{"compound": "amorphous In-Ga oxide (In:Ga = 3:1)", "system": "O atom (neighbours In at 2.06 Å (which has 5 O), In at 2.14 Å (5 O), In at 2.36 Å (6 O), In at 2.42 Å (6 O); 3.62 Å from the defect) at an O vacancy (charge +2; the missing O was bonded to 4 In; nearest metals In at 2.1 Å, In at 2.2 Å, In at 2.4 Å, In at 2.6 Å and In at 3.5 Å)", "method": "LAK on r2SCAN geometries", "remark": "such values missed their lab check; a learned potential made the glass; the structure isn't a minimum in HSE06", "¹⁷O C_Q [MHz]": -2.47, "asymmetry parameter of the nuclear quadrupole interaction": 0.68}
{"compound": "a-GaZnO (Ga:Zn = 5:1)", "system": "O atom (bonded to 3 Ga at 1.82 to 1.95 Å), defect-free, melt-quenched sample 7", "method": "HSE06 on r2SCAN geometries", "remark": "such values missed their lab check; a learned potential made the glass", "¹⁷O C_Q [MHz]": 4.71}
{"compound": "amorphous In-Zn oxide (In:Zn = 2:1)", "system": "O atom (bonded to 2 In and 2 Zn; 3.63 Å from the defect) at interstitial H (charge +1; as a hydroxyl; nearest metals Zn at 2.5 Å, In at 2.6 Å, In at 2.7 Å, In at 3.1 Å and Zn at 3.1 Å)", "method": "HSE06 on r2SCAN geometries", "remark": "such values missed their lab check; a learned potential made the glass; includes a lasting rearrangement of the glass; the sign means little, as η is near 1", "¹⁷O C_Q [MHz]": 2.26}
{"compound": "a-GaZnO (Ga:Zn = 1:2)", "system": "O atom (bonded to 3 Zn; 3.18 Å from the defect) at an O vacancy with one H 2.4 Å away (charge -1; as H on metal; the missing O was bonded to 1 Ga and 3 Zn; the metals nearest to the vacant site are Zn at 1.6 Å, Ga at 1.8 Å, Zn at 2.0 Å, Zn at 2.5 Å and Zn at 3.5 Å)", "method": "r²SCAN", "remark": "such values missed their lab check; a learned potential made the glass; metals trap two of the electrons, and in HSE06 such forms are almost never as stable as charge +1", "¹⁷O C_Q [MHz]": 4.89, "asymmetry parameter of the nuclear quadrupole interaction": 0.28}
{"compound": "amorphous In-Ga oxide (In:Ga = 1:2)", "system": "O atom (bonded to 3 In; 2.54 Å from the defect) at interstitial H (charge -1; as H on metal; nearest metals Ga at 1.8 Å, In at 2.1 Å, In at 2.4 Å, In at 3.3 Å and Ga at 3.5 Å)", "method": "r²SCAN", "remark": "such values missed their lab check; a learned potential made the glass; usually not the lowest form at this charge; includes a lasting rearrangement of the glass", "¹⁷O C_Q [MHz]": 5.42, "asymmetry parameter of the nuclear quadrupole interaction": 0.49}
{"compound": "InGaZnO4 in a low-density amorphous state at 4.75 g/cm³", "system": "O atom (bonded to 1 In, 1 Ga and 1 Zn; 2.74 Å from the defect) at an O vacancy holding two H (charge 0; as two H on metals; the missing O was bonded to 2 In, 1 Ga and 1 Zn; nearest metals In at 2.0 Å, Ga at 2.3 Å, Zn at 2.6 Å, In at 2.6 Å and Zn at 3.5 Å)", "method": "HSE06 on r2SCAN geometries", "remark": "such values missed their lab check; a learned potential made the glass; includes a lasting rearrangement of the glass", "¹⁷O C_Q [MHz]": 5.52}
{"compound": "a-GaZnO (Ga:Zn = 2:1)", "system": "O atom (bonded to 3 Ga and 1 Zn; 3.05 Å from the defect) at an O vacancy (charge 0; the missing O was bonded to 2 Ga and 1 Zn; nearest metals Ga at 1.4 Å, Ga at 1.5 Å, Zn at 2.1 Å, Zn at 3.1 Å and Ga at 3.1 Å)", "method": "LAK on r2SCAN geometries", "remark": "such values missed their lab check; a learned potential made the glass", "¹⁷O C_Q [MHz]": -2.88}
{"compound": "amorphous phase of In-Ga-Zn-O with 10:1:1 cation stoichiometry", "system": "O atom (bonded to 4 In at 2.15 to 2.24 Å), defect-free, melt-quenched sample 7", "method": "r²SCAN", "remark": "such values missed their lab check; a learned potential made the glass", "¹⁷O C_Q [MHz]": 1.43, "asymmetry parameter of the nuclear quadrupole interaction": 0.64}
{"compound": "a-InGaO (In:Ga = 1:1)", "system": "O atom (bonded to 3 Ga; 2.75 Å from the defect) at an O vacancy holding two H (charge 0; as two H on metals; the missing O was bonded to 3 Ga; nearest metals Ga at 1.6 Å, Ga at 2.1 Å, Ga at 2.4 Å, In at 3.3 Å and Ga at 3.4 Å)", "method": "r²SCAN", "remark": "such values missed their lab check; a learned potential made the glass; includes a lasting rearrangement of the glass", "¹⁷O C_Q [MHz]": 6.06, "asymmetry parameter of the nuclear quadrupole interaction": 0.37}
{"compound": "a-InGaO (In:Ga = 1:5)", "system": "O atom (bonded to 1 In and 2 Ga at 1.87 to 2.09 Å), defect-free, melt-quenched sample 5", "method": "r²SCAN", "remark": "such values missed their lab check; a learned potential made the glass", "¹⁷O C_Q [MHz]": 4.66, "asymmetry parameter of the nuclear quadrupole interaction": 0.40}
{"compound": "amorphous phase of In-Ga-Zn-O with 3:1:1 cation stoichiometry", "system": "O atom (bonded to 1 In and 2 Ga; 3.27 Å from the defect) at an O vacancy with one H 2.8 Å away (charge -1; as H on metal; the missing O was bonded to 3 In and 1 Ga; the metals nearest to the vacant site are Ga at 1.4 Å, In at 2.0 Å, In at 2.5 Å, In at 3.6 Å and Ga at 3.9 Å)", "method": "HSE06 on r2SCAN geometries", "remark": "such values missed their lab check; a learned potential made the glass; metals trap two of the electrons, and in HSE06 such forms are almost never as stable as charge +1", "¹⁷O C_Q [MHz]": 6.32}
{"compound": "amorphous phase of In-Ga-Zn-O with 4:1:1 cation stoichiometry", "system": "O atom (bonded to 2 In and 1 Ga; 3.16 Å from the defect) at interstitial H (charge +1; as a hydroxyl; nearest metals Zn at 2.4 Å, Zn at 2.5 Å, In at 2.6 Å, Ga at 2.6 Å and Ga at 2.8 Å)", "method": "HSE06 on r2SCAN geometries", "remark": "such values missed their lab check; a learned potential made the glass", "¹⁷O C_Q [MHz]": 5.36}
{"compound": "a-GaZnO (Ga:Zn = 1:1)", "system": "O atom (bonded to 2 Ga and 1 Zn; 3.12 Å from the defect) at an O vacancy holding two H (charge 0; as two H on metals; the missing O was bonded to 2 Ga and 1 Zn; nearest metals Ga at 1.7 Å, Ga at 2.0 Å, Zn at 2.4 Å, Zn at 3.0 Å and Zn at 3.3 Å)", "method": "LAK on r2SCAN geometries", "remark": "such values missed their lab check; a learned potential made the glass", "¹⁷O C_Q [MHz]": 5.05}
{"compound": "amorphous phase of In-Ga-Zn-O with 1:3:6 cation stoichiometry", "system": "O atom (bonded to 1 Ga and 2 Zn at 1.82 to 1.97 Å), defect-free, melt-quenched sample 8", "method": "r²SCAN", "remark": "such values missed their lab check; a learned potential made the glass", "¹⁷O C_Q [MHz]": 5.14, "asymmetry parameter of the nuclear quadrupole interaction": 0.36}
{"compound": "a-InZnO (In:Zn = 5:1)", "system": "O atom (bonded to 4 In; 3.09 Å from the defect) at an O vacancy holding two H (charge +2; as one H on metal and a hydroxyl; the missing O was bonded to 3 In; nearest metals In at 2.0 Å, In at 2.3 Å, In at 2.7 Å, Zn at 2.8 Å and In at 3.5 Å)", "method": "LAK on r2SCAN geometries", "remark": "such values missed their lab check; a learned potential made the glass", "¹⁷O C_Q [MHz]": -1.75}
{"compound": "amorphous phase of In-Ga-Zn-O with 2:1:3 cation stoichiometry", "system": "O atom (bonded to 2 In, 1 Ga and 1 Zn at 1.88 to 2.38 Å), defect-free, melt-quenched sample 7", "method": "HSE06 on r2SCAN geometries", "remark": "such values missed their lab check; a learned potential made the glass", "¹⁷O C_Q [MHz]": 2.41}